Task: estimate the MACE-MPA-0 (machine-learned potential) result for VIrCo in P63/mmc (-0.75% biaxial strain in the (0001) plane).
Answer: strain energy Es 2.425 meV/atom and ⟨σ∥⟩ (tension positive) -4.193 GPa

Task: estimate the r²SCAN result for In₃P₂As in P3̄m1 ([0001] axis strained uniaxially by -0.5%).
Answer: ρλ along the c-axis 11.86 10⁻¹⁶ Ω m², strain energy Es 0.105 meV/atom and σ (uniaxial, tension positive) -0.455 GPa

Q: What does r²SCAN give for NiRh₂Sc in P4/mmm?
A: The bulk resistivity × MFP, basal plane is 6.822 10⁻¹⁶ Ω m² and the ρλ along the c-axis is 7.507 10⁻¹⁶ Ω m².

Q: What does RS-DDH give for GeIBr₂ in C2/m (under 6 GPa)?
A: The calculated minimum direct band gap is 3.347 eV.